Relaxed structures from a DFT study of W(NtBu)2(NMe2)2 adsorbed on fluorinated bixbyite In2O3(111), with 3.4 bridging F per nm²

They can include metastable forms and reference structures, such as a clean host or a free molecule. Learned potentials proposed many of the starting structures, and made any amorphous part.

A slab (C12F12H30In48N4O66W), relaxed in r2SCAN+rVV10 with the first 43 atoms held:
173
Lattice="14.3236 0 0 -7.1618 12.4046 0 0 0 33" pbc="T T F"
F 4.151 0.143 5.001
F 12.12 3.526 5
F 5.206 8.733 5
F -0.077 6.39 5.285
F 1.662 9.144 5.285
F -1.592 9.274 5.285
O 3.451 6.006 5.653
O -3.689 6.41 5.653
O 0.231 12.391 5.653
O 8.844 3.03 5.839
O 5.36 3.228 5.839
O 7.274 6.145 5.839
O 10.521 0.148 5.889
O 2.026 3.216 5.889
O 8.93 9.039 5.889
In -1.907 5.341 6.19
In 3.485 8.084 6.189
In -1.586 11.382 6.19
In 3.672 1.929 6.34
In 7.034 1.99 6.258
In 10.812 2.217 6.339
In 9.079 5.097 6.258
In 5.365 5.315 6.258
In 6.994 8.256 6.339
In -0.003 8.269 6.433
In 1.715 5.209 6.535
In -3.512 8.311 6.535
In 1.789 11.287 6.535
In 0.351 2.24 6.654
In -5.401 10.977 6.654
In 5.042 11.591 6.654
O 1.878 0.639 6.799
O 12.827 1.309 6.797
O 6.772 10.455 6.797
O -0.246 4.362 7.107
O 3.502 10.012 7.106
O -3.265 10.432 7.107
O 5.278 0.785 7.202
O 11.001 4.179 7.202
O 5.2 7.438 7.201
O -1.668 7.31 7.318
O 1.661 7.307 7.317
O -0.001 10.191 7.318
O 7.312 2.277 8.307
O 5.466 4.966 8.335
O 8.742 5.254 8.344
O 10.567 1.831 8.507
O 3.482 2.364 8.519
O 7.458 8.222 8.552
O 1.904 4.898 8.726
O -3.913 8.286 8.718
O 1.972 11.611 8.699
O 0.305 2.041 8.832
O -5.553 11.125 8.828
O 5.261 11.643 8.827
In 2.059 0.868 9.114
In 12.555 1.347 9.116
In 6.883 10.19 9.141
In 5.427 1.311 9.194
In 10.508 4.054 9.201
In 5.561 7.079 9.205
In -3.552 10.319 9.339
In 3.568 10.324 9.308
In 8.762 1.187 9.392
In -0.004 4.173 9.379
In 3.825 4.236 9.435
In 7.186 4.157 9.366
In -2.069 7.362 9.431
In 1.737 6.915 9.515
In 8.902 7.013 9.545
In 0.248 10.448 9.495
O 1.891 9.004 9.799
O -1.915 3.376 9.898
O 5.184 9.046 9.932
O -1.609 9.414 9.938
O -3.264 12.382 9.854
O 6.898 0.045 10.026
O -0.344 6.288 9.952
O 3.75 6.441 10.12
O 10.832 5.951 10.151
O 8.908 3.29 10.322
O 5.631 3.056 10.371
O 7.019 6.082 10.382
O 12.664 0.92 11.258
O 1.661 0.968 11.263
O 7.171 10.476 11.285
O 9.146 0.822 11.397
O 3.356 4.073 11.418
O -3.897 10.265 11.506
O 3.624 10.649 11.514
O 0.291 3.936 11.568
O 9.096 7.481 11.627
O 0.4 10.245 11.791
O 1.482 6.96 11.898
In 3.49 -0.001 12.012
In 2.105 9.076 11.983
In -1.661 2.966 12.052
In 5.361 9.406 12.097
In -7.155 12.396 12.149
In 7.345 0.033 12.216
In -1.766 9.725 12.181
In 3.521 6.047 12.303
In -0.4 6.108 12.298
In 10.566 6.095 12.348
In 10.847 0.161 12.423
In 1.928 2.925 12.407
In 8.95 2.857 12.394
In 5.244 3.163 12.444
In 8.745 9.372 12.436
In 7.235 6.299 12.465
O -2.018 7.628 12.481
O -1.767 11.806 12.505
O -2.062 4.893 12.592
O 8.786 4.905 12.729
O 3.804 8.131 12.757
O 7.043 2.087 12.859
O 5.456 5.238 12.883
O 3.657 1.857 13.011
O 10.895 2.208 12.994
O 6.93 8.335 13.023
F 0.038 1.831 13.325
F 5.504 11.489 13.317
F -5.606 11.433 13.354
F 1.971 11.978 13.638
F 2.447 4.676 13.671
F -3.959 8.905 13.936
H 0.266 4.338 14.224
H 0.564 8.904 14.317
N -1.417 9.637 14.452
N 10.482 6.324 14.612
H 1.76 6.742 14.556
H 0.443 10.662 14.596
H 8.804 7.643 14.738
H -2.624 4.607 14.786
N -0.821 6.647 14.79
W -2.283 7.745 14.827
C 0.004 9.688 14.831
H -1.647 11.707 14.832
H 8.449 5.906 14.948
H -3.147 10.773 14.909
H 9.972 4.32 15.034
C 9.169 6.707 15.15
C -2.084 10.757 15.141
C 10.796 5.016 15.221
C 0.114 4.453 15.297
H -0.825 3.966 15.56
C 1.473 6.586 15.595
C 0.088 5.933 15.698
H 0.932 3.935 15.799
H 0.122 9.516 15.909
H 2.229 5.951 16.058
H 1.465 7.553 16.101
H 9.229 6.824 16.237
H -1.964 10.644 16.222
H 10.914 5.123 16.306
N -2.593 8.043 16.517
C -0.355 5.995 17.157
H -5.05 8.864 17.186
H -3.976 10.264 17.189
H -1.335 5.535 17.283
H -0.403 7.025 17.502
C -4.238 9.352 17.723
H 0.364 5.453 17.775
C -3.024 8.418 17.844
H 10.098 6.623 18.141
H -1.582 10.041 18.076
C -3.424 7.167 18.64
C -1.898 9.139 18.599
H -1.031 8.493 18.731
H -4.593 9.622 18.72
H -2.575 6.497 18.769
H -3.778 7.468 19.628
H -2.259 9.428 19.588

A slab (C12F12H30In48N4O66W), relaxed in r2SCAN+rVV10 with the first 43 atoms held:
173
Lattice="14.3236 0 0 -7.1618 12.4046 0 0 0 33" pbc="T T F"
F 4.151 0.143 5.001
F 12.12 3.526 5
F 5.206 8.733 5
F -0.077 6.39 5.285
F 1.662 9.144 5.285
F -1.592 9.274 5.285
O 3.451 6.006 5.653
O -3.689 6.41 5.653
O 0.231 12.391 5.653
O 8.844 3.03 5.839
O 5.36 3.228 5.839
O 7.274 6.145 5.839
O 10.521 0.148 5.889
O 2.026 3.216 5.889
O 8.93 9.039 5.889
In -1.907 5.341 6.19
In 3.485 8.084 6.189
In -1.586 11.382 6.19
In 3.672 1.929 6.34
In 7.034 1.99 6.258
In 10.812 2.217 6.339
In 9.079 5.097 6.258
In 5.365 5.315 6.258
In 6.994 8.256 6.339
In -0.003 8.269 6.433
In 1.715 5.209 6.535
In -3.512 8.311 6.535
In 1.789 11.287 6.535
In 0.351 2.24 6.654
In -5.401 10.977 6.654
In 5.042 11.591 6.654
O 1.878 0.639 6.799
O 12.827 1.309 6.797
O 6.772 10.455 6.797
O -0.246 4.362 7.107
O 3.502 10.012 7.106
O -3.265 10.432 7.107
O 5.278 0.785 7.202
O 11.001 4.179 7.202
O 5.2 7.438 7.201
O -1.668 7.31 7.318
O 1.661 7.307 7.317
O -0.001 10.191 7.318
O 7.308 2.274 8.308
O 5.466 4.965 8.335
O 8.735 5.251 8.34
O 10.565 1.834 8.51
O 3.482 2.363 8.522
O 7.46 8.217 8.561
O 1.93 4.887 8.71
O -3.914 8.289 8.737
O 1.971 11.62 8.7
O 0.297 2.028 8.828
O -5.558 11.13 8.831
O 5.257 11.646 8.828
In 2.057 0.87 9.117
In 12.545 1.349 9.125
In 6.877 10.189 9.134
In 5.429 1.309 9.195
In 10.501 4.058 9.201
In 5.573 7.075 9.204
In 0.001 4.153 9.319
In -3.555 10.334 9.332
In 3.563 10.33 9.307
In 8.762 1.194 9.403
In 3.831 4.23 9.447
In 7.183 4.153 9.359
In 1.77 6.922 9.478
In -2.08 7.41 9.525
In 0.242 10.466 9.486
In 8.914 7 9.553
O -0.318 6.265 9.824
O 1.883 9.017 9.799
O -1.92 3.386 9.908
O 5.174 9.044 9.925
O -1.616 9.511 9.885
O -3.27 12.395 9.864
O 6.91 0.06 10.043
O 3.765 6.436 10.123
O 10.818 5.923 10.17
O 8.897 3.285 10.322
O 5.622 3.057 10.374
O 7.024 6.072 10.386
O 12.656 0.939 11.27
O 1.654 0.976 11.275
O 7.141 10.494 11.277
O 9.151 0.825 11.412
O 3.354 4.079 11.441
O 0.286 3.938 11.507
O -3.915 10.275 11.521
O 3.618 10.653 11.517
O 9.097 7.479 11.636
O 1.485 6.954 11.839
O 0.375 10.22 11.839
In 3.493 0.006 12.013
In -0.384 6.065 12.024
O -1.953 7.601 11.955
In 2.09 9.078 11.979
In -1.674 3 12.059
In 5.336 9.401 12.085
In 7.353 0.026 12.23
In 14.317 0.008 12.154
In -1.794 9.706 12.185
In 3.512 6.047 12.307
In 10.848 0.17 12.436
In 1.911 2.936 12.415
In 8.952 2.874 12.393
In 5.246 3.16 12.449
In 10.62 6.155 12.391
In 8.696 9.38 12.396
In 7.253 6.287 12.463
O -1.76 11.798 12.493
O -1.991 4.944 12.697
O 8.842 4.926 12.738
O 3.777 8.127 12.762
O 7.048 2.092 12.866
O 5.457 5.237 12.893
O 3.651 1.862 13.02
O 10.897 2.233 12.996
O 6.902 8.327 12.997
F 0.037 1.887 13.32
F 5.493 11.516 13.327
F -5.655 11.426 13.364
F 1.975 11.962 13.646
F 2.299 4.712 13.66
F -4.084 8.798 13.904
H 1.431 6.949 14.357
H 0.282 9.234 14.508
H -0.038 4.64 14.55
N -1.765 9.749 14.552
N 10.42 6.356 14.734
H -0.035 10.974 14.668
H -2.163 11.828 14.707
H 8.642 7.547 14.78
H -3.604 10.798 14.806
H -2.568 4.734 14.905
H 8.4 5.781 14.916
H 10.046 4.301 15.035
C -0.37 9.975 14.965
C -2.557 10.886 15.087
C 9.043 6.623 15.192
N -1.058 6.982 15.218
W -2.568 7.912 15.187
C 10.8 5.047 15.305
C 1.367 6.951 15.447
C 0.015 4.833 15.622
H 2.205 6.365 15.826
H 1.468 7.976 15.806
C 0.041 6.338 15.917
H 0.926 4.366 15.999
H -0.846 4.364 16.097
H -0.262 9.902 16.055
H -2.494 10.884 16.18
H 9.024 6.71 16.284
H 10.851 5.107 16.399
N -3.041 8.283 16.816
C -0.09 6.549 17.426
H 8.835 8.896 17.63
H -4.498 10.36 17.616
H -0.059 7.613 17.661
H -1.034 6.138 17.785
H 0.73 6.052 17.949
C -4.684 9.424 18.144
C -3.414 8.564 18.179
H -2.055 10.25 18.35
H 9.826 6.698 18.429
H -2.805 6.623 18.945
C -3.695 7.252 18.918
H -1.386 8.721 18.942
C -2.288 9.328 18.884
H -5.011 9.654 19.161
H -4 7.464 19.945
H -2.597 9.587 19.898

A slab (C12F12H30In48N4O66W), relaxed in r2SCAN+rVV10 with the first 43 atoms held:
173
Lattice="14.3236 0 0 -7.1618 12.4046 0 0 0 33" pbc="T T F"
F 4.151 0.143 5.001
F 12.12 3.526 5
F 5.206 8.733 5
F -0.077 6.39 5.285
F 1.662 9.144 5.285
F -1.592 9.274 5.285
O 3.451 6.006 5.653
O -3.689 6.41 5.653
O 0.231 12.391 5.653
O 8.844 3.03 5.839
O 5.36 3.228 5.839
O 7.274 6.145 5.839
O 10.521 0.148 5.889
O 2.026 3.216 5.889
O 8.93 9.039 5.889
In -1.907 5.341 6.19
In 3.485 8.084 6.189
In -1.586 11.382 6.19
In 3.672 1.929 6.34
In 7.034 1.99 6.258
In 10.812 2.217 6.339
In 9.079 5.097 6.258
In 5.365 5.315 6.258
In 6.994 8.256 6.339
In -0.003 8.269 6.433
In 1.715 5.209 6.535
In -3.512 8.311 6.535
In 1.789 11.287 6.535
In 0.351 2.24 6.654
In -5.401 10.977 6.654
In 5.042 11.591 6.654
O 1.878 0.639 6.799
O 12.827 1.309 6.797
O 6.772 10.455 6.797
O -0.246 4.362 7.107
O 3.502 10.012 7.106
O -3.265 10.432 7.107
O 5.278 0.785 7.202
O 11.001 4.179 7.202
O 5.2 7.438 7.201
O -1.668 7.31 7.318
O 1.661 7.307 7.317
O -0.001 10.191 7.318
O 7.312 2.277 8.308
O 5.467 4.966 8.335
O 8.742 5.254 8.344
O 10.566 1.83 8.506
O 3.483 2.364 8.519
O 7.458 8.222 8.552
O 1.904 4.897 8.726
O -3.912 8.285 8.718
O 1.972 11.611 8.7
O 0.305 2.04 8.832
O -5.552 11.125 8.828
O 5.261 11.642 8.827
In 2.059 0.867 9.114
In 12.555 1.346 9.115
In 6.883 10.19 9.141
In 5.427 1.311 9.194
In 10.508 4.053 9.201
In 5.561 7.079 9.205
In -3.551 10.319 9.338
In 3.568 10.324 9.308
In 8.762 1.187 9.392
In -0.004 4.172 9.378
In 3.825 4.236 9.434
In 7.187 4.157 9.366
In -2.068 7.361 9.431
In 1.736 6.914 9.515
In 8.902 7.013 9.545
In 0.248 10.448 9.495
O 1.891 9.002 9.799
O -1.915 3.375 9.897
O 5.185 9.046 9.933
O -1.608 9.412 9.938
O -3.263 12.382 9.855
O 6.896 0.045 10.027
O -0.344 6.286 9.952
O 3.75 6.44 10.12
O 10.832 5.951 10.15
O 8.908 3.29 10.323
O 5.63 3.056 10.371
O 7.02 6.083 10.382
O 12.662 0.918 11.258
O 1.661 0.966 11.263
O 7.173 10.475 11.284
O 9.144 0.821 11.398
O 3.355 4.072 11.417
O -3.895 10.263 11.504
O 3.623 10.648 11.514
O 0.29 3.934 11.568
O 9.097 7.481 11.628
O 0.402 10.246 11.787
O 1.481 6.957 11.901
In 2.104 9.074 11.982
In -3.671 12.401 12.013
In -1.663 2.962 12.052
In 5.361 9.406 12.097
In -7.155 12.394 12.148
In 7.342 0.032 12.216
In -1.763 9.72 12.183
In 3.52 6.047 12.303
In -0.399 6.1 12.297
In 10.566 6.093 12.347
In 10.845 0.159 12.423
In 1.929 2.923 12.405
In 8.95 2.856 12.394
In 5.244 3.163 12.444
In 8.749 9.373 12.437
In 7.235 6.3 12.466
O -2.013 7.622 12.481
O -1.769 11.8 12.513
O -2.066 4.889 12.591
O 8.785 4.905 12.729
O 3.804 8.131 12.757
O 7.041 2.086 12.859
O 5.456 5.238 12.882
O 3.658 1.855 13.01
O 10.894 2.205 12.995
O 6.932 8.336 13.023
F 0.037 1.826 13.323
F 5.504 11.487 13.316
F -5.604 11.432 13.353
F 1.967 11.98 13.639
F 2.45 4.674 13.671
F -3.934 8.922 13.934
H 0.275 4.32 14.193
H 0.587 8.834 14.292
N -1.374 9.613 14.449
N 10.473 6.335 14.608
H 1.758 6.702 14.607
H 0.51 10.597 14.567
H 8.81 7.673 14.727
H -2.655 4.603 14.792
N -0.829 6.615 14.789
W -2.273 7.736 14.825
C 0.052 9.634 14.809
H -1.563 11.686 14.842
H 8.435 5.942 14.943
H -3.076 10.778 14.936
H 9.936 4.337 15.028
C 9.165 6.735 15.142
C 10.767 5.023 15.22
C -2.01 10.741 15.153
C 0.093 4.408 15.262
H -0.854 3.916 15.487
C 1.448 6.529 15.636
C 0.06 5.877 15.697
H 0.895 3.874 15.774
H 0.179 9.46 15.886
H 2.192 5.883 16.103
H 9.223 6.855 16.23
H 1.432 7.485 16.16
H -1.875 10.621 16.231
H 10.879 5.129 16.306
N -2.579 8.037 16.516
C -0.411 5.904 17.149
H -1.393 5.444 17.245
H -5.009 8.921 17.184
H -3.899 10.293 17.208
H -0.463 6.925 17.519
C -4.186 9.382 17.73
H 0.295 5.345 17.767
C -2.998 8.415 17.845
H 10.071 6.655 18.136
H -1.511 9.996 18.083
C -3.431 7.17 18.634
C -1.852 9.101 18.602
H -1.003 8.431 18.731
H -4.539 9.65 18.728
H -2.603 6.473 18.751
H -3.77 7.474 19.626
H -2.204 9.395 19.593

A slab (C12F12H30In48N4O66W), relaxed in r2SCAN+rVV10 with the first 43 atoms held:
173
Lattice="14.3236 0 0 -7.1618 12.4046 0 0 0 33" pbc="T T F"
F 4.151 0.143 5.001
F 12.12 3.526 5
F 5.206 8.733 5
F -0.077 6.39 5.285
F 1.662 9.144 5.285
F -1.592 9.274 5.285
O 3.451 6.006 5.653
O -3.689 6.41 5.653
O 0.231 12.391 5.653
O 8.844 3.03 5.839
O 5.36 3.228 5.839
O 7.274 6.145 5.839
O 10.521 0.148 5.889
O 2.026 3.216 5.889
O 8.93 9.039 5.889
In -1.907 5.341 6.19
In 3.485 8.084 6.189
In -1.586 11.382 6.19
In 3.672 1.929 6.34
In 7.034 1.99 6.258
In 10.812 2.217 6.339
In 9.079 5.097 6.258
In 5.365 5.315 6.258
In 6.994 8.256 6.339
In -0.003 8.269 6.433
In 1.715 5.209 6.535
In -3.512 8.311 6.535
In 1.789 11.287 6.535
In 0.351 2.24 6.654
In -5.401 10.977 6.654
In 5.042 11.591 6.654
O 1.878 0.639 6.799
O 12.827 1.309 6.797
O 6.772 10.455 6.797
O -0.246 4.362 7.107
O 3.502 10.012 7.106
O -3.265 10.432 7.107
O 5.278 0.785 7.202
O 11.001 4.179 7.202
O 5.2 7.438 7.201
O -1.668 7.31 7.318
O 1.661 7.307 7.317
O -0.001 10.191 7.318
O 7.252 2.285 8.345
O 8.695 5.215 8.341
O 5.419 4.952 8.368
O 10.524 1.837 8.511
O 7.454 8.198 8.539
O 3.483 2.374 8.588
O 1.966 4.876 8.735
O -3.895 8.271 8.71
O 1.948 11.655 8.692
O 0.281 2.018 8.804
O -5.549 11.122 8.812
O 5.259 11.661 8.814
In 2.053 0.864 9.122
In 12.523 1.359 9.126
In 6.882 10.185 9.105
In 5.391 1.329 9.219
In 10.465 4.052 9.195
In 5.58 7.056 9.224
In -0.023 4.145 9.268
In -3.568 10.311 9.289
In 3.567 10.354 9.276
In 8.725 1.215 9.437
In 7.121 4.162 9.425
In 1.808 6.913 9.494
In 8.907 6.978 9.487
In -2.018 7.376 9.486
In 0.26 10.499 9.457
In 3.815 4.24 9.624
O -0.261 6.237 9.832
O 1.894 9.028 9.758
O -1.595 9.513 9.795
O 12.355 3.389 9.893
O 5.176 9.054 9.871
O -3.264 12.352 9.891
O 6.854 0.064 10.11
O 10.869 5.927 10.108
O 3.799 6.417 10.211
O 8.858 3.307 10.348
O 5.532 3.07 10.488
O 6.991 6.046 10.479
O 1.623 0.948 11.228
O 7.186 10.523 11.217
O 12.628 0.958 11.266
O 9.118 0.847 11.439
O 0.235 3.818 11.36
O 3.626 10.719 11.439
O 9.095 7.478 11.484
O -3.868 10.188 11.492
O 3.34 4.209 11.757
O 1.552 6.992 11.822
O 0.382 10.234 11.794
O -1.802 7.596 11.871
In 2.122 9.14 11.919
In 5.394 9.485 12.004
In -1.742 9.66 11.979
In -3.685 12.29 12.03
In 14.306 0.007 12.11
In -1.723 3.04 12.051
In -0.198 5.899 12.063
In 7.327 0.004 12.29
In -3.575 6.331 12.283
In 10.837 0.191 12.411
In 1.819 2.888 12.396
In 8.981 2.93 12.412
In 8.758 9.319 12.406
In 3.547 6.202 12.461
In 5.195 3.085 12.617
In 7.429 6.339 12.582
O 3.84 8.277 12.692
O -1.78 11.605 12.747
O -1.947 5.014 12.754
O 9.109 5.01 12.768
O 3.563 1.745 12.902
O 7.086 2.084 12.89
O 6.928 8.404 12.911
O 10.898 2.237 13.016
O 5.637 5.182 13.086
F 0.033 1.84 13.314
F -5.567 11.408 13.296
F 5.503 11.5 13.295
F 1.247 4.656 13.582
F 1.975 11.883 13.623
F -4.176 8.15 13.688
H 2.039 8.472 14.292
H 1.205 6.882 14.355
N 3.805 6.301 14.841
C 1.7 7.659 14.936
N 4.864 3.347 14.96
H 2.766 3.69 14.976
N 7.192 6.296 14.96
H 8.014 4.342 15.08
W 5.334 5.347 15.19
H 9.187 5.632 15.171
H 5.539 1.389 15.313
H 3.273 2.003 15.258
H 6.82 2.588 15.302
H 6.617 8.293 15.314
H 8.356 7.984 15.437
C 3.505 3.05 15.461
C 8.183 5.344 15.488
H 4.047 8.879 15.514
C 5.793 2.411 15.615
H 0.982 8.079 15.643
C 2.884 7.076 15.712
C 7.362 7.579 15.655
H 1.646 5.41 16.311
C 3.667 8.243 16.317
H 3.449 3.23 16.539
H 8.143 5.298 16.576
H 5.72 2.488 16.705
H 7.272 7.438 16.741
C 2.284 6.162 16.781
H 4.508 7.885 16.906
N 5.423 5.292 16.954
H 3.018 8.845 16.959
H 3.07 5.66 17.335
H 1.679 6.747 17.477
H 7.304 3.828 18.193
C 5.583 5.151 18.385
H 4.853 3.099 18.522
H 7.726 5.518 18.534
H 3.58 4.316 18.688
C 7.012 4.723 18.745
H 5.933 7.276 18.69
C 4.617 4.083 18.927
H 4.246 6.79 18.918
C 5.281 6.49 19.073
H 7.063 4.5 19.813
H 4.712 4.035 20.013
H 5.455 6.393 20.147

The free adsorbate (C12H30N4W), relaxed in r2SCAN+rVV10:
47
C12H30N4W
W -0.29 0.18 -0.675
C -0.07 1.872 2.79
C -1.247 1.079 2.21
C -2.53 1.914 2.298
C -1.427 -0.232 2.982
N -0.985 0.792 0.828
H 0.073 2.798 2.231
H 0.847 1.285 2.721
H -0.25 2.12 3.839
H -3.372 1.359 1.88
H -2.759 2.162 3.337
H -2.417 2.843 1.736
H -0.514 -0.827 2.928
H -2.243 -0.814 2.55
H -1.656 -0.033 4.031
C 2.17 -3.053 -0.756
C 2.164 -1.709 -0.018
C 1.963 -1.939 1.482
C 3.488 -0.975 -0.261
N 1.095 -0.908 -0.542
H 1.224 -3.573 -0.6
H 2.305 -2.896 -1.827
H 2.981 -3.689 -0.392
H 1.941 -0.983 2.008
H 1.015 -2.45 1.659
H 2.771 -2.548 1.894
H 3.637 -0.805 -1.329
H 4.329 -1.562 0.117
H 3.48 -0.008 0.243
C -1.47 -1.93 -2.503
N -1.706 -0.816 -1.604
C -3.122 -0.537 -1.456
H -1.844 -1.709 -3.512
H -0.406 -2.148 -2.569
H -1.989 -2.832 -2.149
H -3.572 -0.257 -2.418
H -3.28 0.278 -0.752
H -3.657 -1.423 -1.087
C -0.249 3.075 -1.566
N 0.318 1.746 -1.695
C 1.394 1.714 -2.668
H 0.527 3.802 -1.286
H -1.026 3.087 -0.805
H -0.687 3.412 -2.516
H 2.186 2.426 -2.393
H 1.032 1.993 -3.667
H 1.829 0.719 -2.724
